Formula; Symmetry; Method; Remark; Result
Ir₅Sc₂SiB₂; #127; r²SCAN; -; "elongation ratio of the Wulff shape 1; flatness of the equilibrium crystal habit 1.14; weighted surface energy γ̄ (Wulff shape) 2.08 J/m²; energy of formation of a 5 nm nanocrystal -0.711 eV per atom; sphericity of the Wulff shape 0.95; A({001})/A_total from the Wulff construction 0.0 %"
Cu₂SmLiP₂; #164; r²SCAN; -; "elongation ratio of the Wulff shape 1; flatness of the equilibrium crystal habit 1.52; surface area fraction of the dominant form on the equilibrium crystal shape 48 %; weighted surface energy γ̄ (Wulff shape) 0.81 J/m²; energy of formation of a 5 nm nanocrystal -0.805 eV per atom; sphericity of the Wulff shape 0.85"
Hg2SnSiAs4; I-4; r2SCAN+rVV10; -; "elongation ratio of the Wulff shape 1.05; flatness of the equilibrium crystal habit 1; surface area fraction of the dominant form on the equilibrium crystal shape 25 %; weighted surface energy γ̄ (Wulff shape) 0.65 J/m²; energy of formation of a 5 nm nanocrystal 0.096 eV per atom; sphericity of the Wulff shape 0.97"
Rh₄Fe₃Si; #139; r²SCAN; -; "elongation ratio of the Wulff shape 1; flatness of the equilibrium crystal habit 1.047; weighted surface energy γ̄ (Wulff shape) 2.03 J/m²; energy of formation of a 5 nm nanocrystal -0.194 eV per atom; sphericity of the Wulff shape 0.94"
Ga₂SiTe; #122; r2SCAN+rVV10; -; "elongation ratio of the Wulff shape 1.07; flatness of the equilibrium crystal habit 1; surface area fraction of the dominant form on the equilibrium crystal shape 36 %; weighted surface energy γ̄ (Wulff shape) 0.847 J/m²; energy of formation of a 5 nm nanocrystal -0.013 eV per atom; sphericity of the Wulff shape 0.97"
Zn₃IrSr₃; #12; r2SCAN+rVV10; -; "elongation ratio of the Wulff shape 1.13; flatness of the equilibrium crystal habit 1.35; surface area fraction of the dominant form on the equilibrium crystal shape 34 %; weighted surface energy γ̄ (Wulff shape) 0.68 J/m²; energy of formation of a 5 nm nanocrystal -0.110 eV per atom; sphericity of the Wulff shape 0.89"
Ni₆CoZr₂; #12; r²SCAN; -; "elongation ratio of the Wulff shape 1.02; flatness of the equilibrium crystal habit 1.02; surface area fraction of the dominant form on the equilibrium crystal shape 15 %; weighted surface energy γ̄ (Wulff shape) 2.342 J/m²; energy of formation of a 5 nm nanocrystal -0.126 eV per atom; sphericity of the Wulff shape 0.96"
hafnon (hafnium(IV) silicate); -; r2SCAN+rVV10; -; "elongation ratio of the Wulff shape 1.38; flatness of the equilibrium crystal habit 1; surface area fraction of the dominant form on the equilibrium crystal shape 50 %; weighted surface energy γ̄ (Wulff shape) 1.646 J/m²; energy of formation of a 5 nm nanocrystal -3.363 eV per atom; sphericity of the Wulff shape 0.90"
Cu₃La₄Sb₈; #121; r²SCAN; -; "elongation ratio of the Wulff shape 1.1; flatness of the equilibrium crystal habit 1; surface area fraction of the dominant form on the equilibrium crystal shape 27 %; weighted surface energy γ̄ (Wulff shape) 0.76 J/m²; energy of formation of a 5 nm nanocrystal -0.721 eV per atom; sphericity of the Wulff shape 0.97"
Cu3Au-type Ni₃Mn; -; r2SCAN+rVV10; -; "elongation ratio of the Wulff shape 1; flatness of the equilibrium crystal habit 1; surface area fraction of the dominant form on the equilibrium crystal shape 43 %; weighted surface energy γ̄ (Wulff shape) 2.699 J/m²; energy of formation of a 5 nm nanocrystal 0.026 eV per atom; sphericity of the Wulff shape 0.96"
Ga₂Sc₄O; #139; r²SCAN; -; "elongation ratio of the Wulff shape 1; flatness of the equilibrium crystal habit 1.28; surface area fraction of the dominant form on the equilibrium crystal shape 30 %; weighted surface energy γ̄ (Wulff shape) 1.262 J/m²; energy of formation of a 5 nm nanocrystal -1.158 eV per atom; sphericity of the Wulff shape 0.93"
AlZn₃Rh₄; #123; r²SCAN; -; "elongation ratio of the Wulff shape 1; flatness of the equilibrium crystal habit 1.02; weighted surface energy γ̄ (Wulff shape) 2.05 J/m²; energy of formation of a 5 nm nanocrystal -0.437 eV per atom; sphericity of the Wulff shape 0.94"
Nb3Mo3Al2; R32; r²SCAN; -; "elongation ratio of the Wulff shape 1; flatness of the equilibrium crystal habit 1; weighted surface energy γ̄ (Wulff shape) 2.55 J/m²; energy of formation of a 5 nm nanocrystal 0.061 eV per atom; sphericity of the Wulff shape 0.98"
Y₃C₂; #164; r2SCAN+rVV10; -; "elongation ratio of the Wulff shape 1; flatness of the equilibrium crystal habit 1.986; weighted surface energy γ̄ (Wulff shape) 1.03 J/m²; energy of formation of a 5 nm nanocrystal -0.241 eV per atom"
Ga₃Zn₃Ti; #166; r²SCAN; with most of the surface rearranged; "elongation ratio of the Wulff shape 1; flatness of the equilibrium crystal habit 1.18; surface area fraction of the dominant form on the equilibrium crystal shape 48 %; weighted surface energy γ̄ (Wulff shape) 1.163 J/m²; energy of formation of a 5 nm nanocrystal -0.062 eV per atom; sphericity of the Wulff shape 0.93"
YCa₃Te₄; #65; r2SCAN+rVV10; -; "elongation ratio of the Wulff shape 1.04; flatness of the equilibrium crystal habit 1.01; weighted surface energy γ̄ (Wulff shape) 0.499 J/m²; energy of formation of a 5 nm nanocrystal -1.675 eV per atom; sphericity of the Wulff shape 0.81"
Cu2SnTe2S; Imm2; r2SCAN+rVV10; -; "elongation ratio of the Wulff shape 1.06; flatness of the equilibrium crystal habit 1.023; surface area fraction of the dominant form on the equilibrium crystal shape 39 %; weighted surface energy γ̄ (Wulff shape) 0.44 J/m²; energy of formation of a 5 nm nanocrystal -0.128 eV per atom; sphericity of the Wulff shape 0.91"
Sr2MnO4; I4/mmm; r²SCAN; -; "elongation ratio of the Wulff shape 1; flatness of the equilibrium crystal habit 1.58; surface area fraction of the dominant form on the equilibrium crystal shape 45 %; weighted surface energy γ̄ (Wulff shape) 0.95 J/m²; energy of formation of a 5 nm nanocrystal -2.667 eV per atom; sphericity of the Wulff shape 0.85"
Co₃MnYB; #191; r²SCAN; -; "elongation ratio of the Wulff shape 1.04; flatness of the equilibrium crystal habit 1; surface area fraction of the dominant form on the equilibrium crystal shape 43 %; weighted surface energy γ̄ (Wulff shape) 2.06 J/m²; energy of formation of a 5 nm nanocrystal -0.058 eV per atom; sphericity of the Wulff shape 0.97"
Ga₇ZnSr₂; #115; r2SCAN+rVV10; -; "elongation ratio of the Wulff shape 1.12; flatness of the equilibrium crystal habit 1; weighted surface energy γ̄ (Wulff shape) 0.97 J/m²; energy of formation of a 5 nm nanocrystal -0.323 eV per atom; sphericity of the Wulff shape 0.95"
Cd₇Ag₅La; #44; r2SCAN+rVV10; -; "elongation ratio of the Wulff shape 1.02; flatness of the equilibrium crystal habit 1; weighted surface energy γ̄ (Wulff shape) 1.067 J/m²; energy of formation of a 5 nm nanocrystal 0.001 eV per atom; sphericity of the Wulff shape 0.97"
PbInBa; #194; r2SCAN+rVV10; -; "elongation ratio of the Wulff shape 1; flatness of the equilibrium crystal habit 1.163; weighted surface energy γ̄ (Wulff shape) 0.65 J/m²; energy of formation of a 5 nm nanocrystal -0.483 eV per atom; sphericity of the Wulff shape 0.92"
cubic dimagnesium silicide; -; r2SCAN+rVV10; -; "elongation ratio of the Wulff shape 1; flatness of the equilibrium crystal habit 1; weighted surface energy γ̄ (Wulff shape) 0.77 J/m²; energy of formation of a 5 nm nanocrystal -0.058 eV per atom; sphericity of the Wulff shape 0.846"
Cd5Sn; P-6m2; r2SCAN+rVV10; with most of the surface rearranged; "elongation ratio of the Wulff shape 1; flatness of the equilibrium crystal habit 1.19; sphericity of the Wulff shape 0.95"
CaGeN; #129; r2SCAN+rVV10; -; "elongation ratio of the Wulff shape 1.434; flatness of the equilibrium crystal habit 1; surface area fraction of the dominant form on the equilibrium crystal shape 54 %; weighted surface energy γ̄ (Wulff shape) 0.85 J/m²; energy of formation of a 5 nm nanocrystal -0.722 eV per atom; sphericity of the Wulff shape 0.87"
chalcopyrite CGSe; -; r2SCAN+rVV10; -; "elongation ratio of the Wulff shape 1.17; flatness of the equilibrium crystal habit 1; surface area fraction of the dominant form on the equilibrium crystal shape 45 %; weighted surface energy γ̄ (Wulff shape) 0.60 J/m²; energy of formation of a 5 nm nanocrystal -0.456 eV per atom; sphericity of the Wulff shape 0.92"
TbB; #63; r2SCAN+D4; -; "elongation ratio of the Wulff shape 1.04; flatness of the equilibrium crystal habit 1.76; surface area fraction of the dominant form on the equilibrium crystal shape 33 %; weighted surface energy γ̄ (Wulff shape) 1.31 J/m²; energy of formation of a 5 nm nanocrystal -0.278 eV per atom; sphericity of the Wulff shape 0.89"
GaCo₂Gd₂C; #71; r²SCAN; -; "elongation ratio of the Wulff shape 1.18; flatness of the equilibrium crystal habit 1.18; weighted surface energy γ̄ (Wulff shape) 1.46 J/m²; energy of formation of a 5 nm nanocrystal -0.166 eV per atom; sphericity of the Wulff shape 0.92"
Na4HgSe3; Cc; r2SCAN+rVV10; with most of the surface rearranged; elongation ratio of the Wulff shape 1.03
Zn₂NiTi₃; #99; r2SCAN+rVV10; -; "elongation ratio of the Wulff shape 1; flatness of the equilibrium crystal habit 1.06; surface area fraction of the dominant form on the equilibrium crystal shape 26 %; weighted surface energy γ̄ (Wulff shape) 2.286 J/m²; energy of formation of a 5 nm nanocrystal -0.006 eV per atom; sphericity of the Wulff shape 0.95"
SnAg₅Mg₂; #55; r2SCAN+rVV10; -; "elongation ratio of the Wulff shape 1.02; flatness of the equilibrium crystal habit 1; surface area fraction of the dominant form on the equilibrium crystal shape 31 %; weighted surface energy γ̄ (Wulff shape) 0.995 J/m²; energy of formation of a 5 nm nanocrystal 0.043 eV per atom; sphericity of the Wulff shape 0.93"
Ni₃Ca₂O₈; #12; r2SCAN+U; -; "elongation ratio of the Wulff shape 1.26; flatness of the equilibrium crystal habit 1.17; surface area fraction of the dominant form on the equilibrium crystal shape 46 %; weighted surface energy γ̄ (Wulff shape) 1.31 J/m²; energy of formation of a 5 nm nanocrystal -1.470 eV per atom; sphericity of the Wulff shape 0.902"